Ag2CaSrAs2 [P-3m1] | AM05 | atomic volume: 23.0 Å3/atom
titanium nitride [P-62m] | rSCAN | density of states within about 0.4 eV of the Fermi energy: 0.661 states/eV per atom